At the r2SCAN+rVV10 level, an inhibitor layer of butanethiol (bound by BuSH + OH* → C4H9S* + H2O) on amorphous SiO2 with 4.1 OH per nm² (1.45 nm² cell, 0.7 molecules per nm²) (remark: one patch of a glass that a learned potential made; the slab has a lower form; this layer may not form) shows a mean sulfur-silicon bond length to the surface of 2.10 angstrom, a Bader charge of the largest adsorbed moiety of a molecule, averaged over the molecules of -0.68 e and a change in the cell's dipole moment from the uninhibited surface (positive if its positive end points outward) of -0.14 e Å.
According to LAK on r2SCAN geometries, an O atom (bonded to 1 In and 3 Zn; 3.42 Å from the defect) at interstitial H (charge -1; as a hydroxyl; nearest metals Zn at 2.0 Å, Zn at 2.2 Å, Zn at 2.6 Å, In at 2.6 Å and Zn at 2.7 Å) in a-In-Zn-O (cation ratio In:Zn = 1:3) (remark: such values missed their lab check; a learned potential made the glass; it may ionize in a larger cell; metals trap two of the electrons, and in HSE06 such forms are almost never as stable as charge +1) has an oxygen-17 quadrupolar coupling C_Q of 3.23 MHz.
According to r2SCAN+rVV10, a shorted capacitor of polar (Pca21) HfO2 (001) between Pt(111) electrodes (8 cation planes thick, fcc Pt strained to fit the film, abrupt single-domain model, polarization counted from cubic fluorite, at the interface that the polarization points away from) (remark: not checked against measurements; the electrode is strained by up to 6.2%; an electrode reconstructed) has an area-normalised count of contacts from film oxygen to electrode platinum of 7.6 per nm², a min. contact length (film O to electrode Pt) of 1.99 angstrom, a mean contact distance d(O_film–Pt_electrode) of 2.00 angstrom, an area-normalised count of contacts from film hafnium to electrode platinum of 22.9 per nm², a min. contact length (film Hf to electrode Pt) of 3.35 angstrom and a mean contact distance d(Hf_film–Pt_electrode) of 3.53 angstrom.
According to transition-state theory on r2SCAN+rVV10, SiH4 adsorbed on 2×1 reconstruction of the Si$_{0.5}$Ge$_{0.5}$ (100) surface terminated with one hydrogen per dimerized atom (1.22 nm² slab cell, gas phase at 10 Pa) (remark: not checked against measurements; one random arrangement of the alloy) has a log10(θ) at adsorption-desorption equilibrium for the intact molecule, 250 °C, reactions ignored of -8.2.
At the PBE0-D3(BJ)//ωB97X-D3(BJ) level, the gas-phase ion-pair formation e⁻ + RuF3(OH) → RuF2(OH)⁺ + F⁻ + e⁻ (remark: not checked against measurements; a ground state's spin is unsure) shows an E$_{th}$ (thermochemical, 0 K) of 9.93 eV.
At the r2SCAN meta-GGA level, the Au-C pair (Au$_\text{Si}$–C$_\text{Si}$) in silicon-I (charge 0, Cs but nearly C3v symmetry, local vibrational mode: the highest of 2) shows a ¹²C→¹³C isotope shift of the harmonic frequency for the defect's C atom of -20.4 1/cm and a harmonic frequency shift on substituting ³⁰Si for ²⁸Si at a neighboring site 1.94 Å from the defect C atom of -2.8 1/cm.
At the r2SCAN + T-matrix and Boltzmann transport level, an Al dopant on a Sn site in tetragonal rutile stannic oxide (defects of charge -1 at 1×10²⁰ cm⁻³, no scattering by free electrons or holes, mean over crystal directions) (remark: this method missed its lab check on dopants that give free carriers) shows a phonon thermal conductivity at 300 K with the defect's mass mismatch but unchanged force constants of 40.6 W/(m K).
According to r2SCAN meta-GGA, the 24 Zn atoms in low-density a-InGaZnO$_{4}$ model with ρ = 4.75 g·cm⁻³ (quenched, defect-free, sample ID 3) (remark: not checked against measurements; a learned potential made the glass) has a mean initial-state ΔE$_{B}$(Zn 1s) for the 22 sites with Zn–O coordination number 4 (zero at the mean of all Zn sites) of 0.01 eV.
According to HSE06 hybrid DFT, a P dopant on a Sc site in cubic scandium(III) oxide (site 8a, first coordination shell 6 × O, average site–O distance 2.12 Å) (remark: the host's gap may be too narrow) has a charge-state transition level (2+/0) referenced to the VBM of 3.56 eV and a charge-state transition level (2+/0) under the CBM of 2.15 eV.
According to r2SCAN meta-GGA, interfacial Zn in the Mo(110)/Al$_{2}$O$_{3}$(0001) coincidence interface (alpha polymorph of Al$_{2}$O$_{3}$, Al-terminated) (A = 0.77 nm² per solute, coincidence lattice of 11:4 surface meshes, azimuthal rotation 7.1°, Al$_{2}$O$_{3}$ strained by 2.4% and -3.9%) (remark: not checked against measurements; an idealized interface, with no sites tried inside the Al2O3; the cell's two interfaces act on each other across the thin layer) has a free-surface segregation energy of a solute from a substitutional site in bulk Mo to the Mo fracture surface (negative if bound) of -1.66 eV.
According to r2SCAN ΔSCF on r2SCAN+rVV10 geometries, an F atom (bonded to Mo; F-Mo 1.83 Å; one of 3 alike) of intact adsorbed MoF6 on clean α-Al$_{2}$O$_{3}$(0001) (coverage 0.73 × 10¹⁴ cm⁻²) (remark: its lab check passed, but had no case like this; partly dissociated, with a bond stretched by over 18%; at best metastable, as a reacted form is lower; a bond of the surface opens; less sure, as electrons probably drifted into a level that the hole pulls down) has a BE(F 1s) relative to E$_{vac}$ of the surface prior to adsorption (single-line experimental calibration) of 690.55 eV.
At the HSE06 on r2SCAN+rVV10 geometries level, Hf$_{0.5}$Zr$_{0.5}$O$_{2}$:Mg (3.12 cat%) in the monoclinic P21/c phase with compensating V_O on 1.56% of sites (lattice-matched to the polar phase's (111) plane under +1% biaxial strain, own minimum-energy orientation, cation disorder from a single Zr$_{16}$Hf$_{15}$MgO$_{63}$ SQS) (remark: not checked against measurements) shows an energy difference from the polar Pca2_1 film, E − E$_{film}$(Pca2_1) of 30.6 meV per formula unit.